First-principles data

V_O–H complex near the o-Hf₀.₅Zr₀.₅O₂(100)/a-SiO₂ interface, 5.9 Å from interface 1, on the orthorhombic Hf₀.₅Zr₀.₅O₂ side by TASK (remark: one site in one model; a metastable level in HSE06; the passivant doesn't stay bonded at the defect; a nearby site is lower; a lower state of another sort isn't counted; its depth differs with its charge; the same calculation in HSE06 missed its lab check) → transition level above valence band of orthorhombic Hf0.5Zr0.5O2 (+3/+2) 3.13 eV